## rocksalt MgO, Tc substituting for Mg (Tc(Mg)), charge +1, spin 1, about D4h symmetry, nucleus: Mg with 6 O at 2.07 to 2.14 Å, 3.02 Å from the atom with the most spin, mean of 8 alike
DFT-HSE06 results
remark: the isotropic part lacks core polarization
isotropic part of the ²⁵Mg hyperfine tensor: -0.52 MHz
axial component b of the ²⁵Mg hyperfine tensor (A∥ = A_iso + 2b): -0.16 MHz